DFT results

CuAgHf (P4/mmm, #123) by optB86b-vdW => electronic DOS in a window of about ±0.4 eV centered on the Fermi energy 0.479 states/eV per atom
melilite-type CuBa2Ge2O7, (100) face, 12.7-Å-thick slab by r2SCAN meta-GGA => surface formation energy 1.52 J/m^2
AuPt6W (P4/mmm, #123), Au-site Cu (Cu_Au), 1-in-4 replacement by r2SCAN meta-GGA => substitution energy E_sub -0.45 eV
CoRuHfSc (F-43m, #216), Co-site Ni (Ni_Co), 1-in-8 replacement by r2SCAN meta-GGA (remark: doubtful: the cells may be in different spin or electronic states, so their differences needn't come from the stated change) => substitution energy E_sub -1.19 eV